According to r²SCAN+rVV10, an orthorhombic (Pca2_1) Hf0.5Zr0.5O2(001) ferroelectric capacitor with W(110) electrodes at zero bias (8 cation planes thick, ordered alloy, bcc W strained to fit the film, abrupt single-domain model, polarization counted from cubic fluorite, with 1/2 O removed and 1/2 N added for each outermost cation at its top interface, polarized away from the top interface, at the interface that the polarization points away from) (remark: not checked against measurements) has an areal density of contacts between hafnium in the film and tungsten in the electrode of 15.1 per nm², a minimum Hf(film)–W(electrode) interatomic distance d_min of 2.90 angstrom, an average Hf(film)–W(electrode) contact distance of 3.57 angstrom, an areal density of contacts between zirconium in the film and tungsten in the electrode of 12.6 per nm², a minimum Zr(film)–W(electrode) interatomic distance d_min of 3.10 angstrom and an average Zr(film)–W(electrode) contact distance of 3.36 angstrom.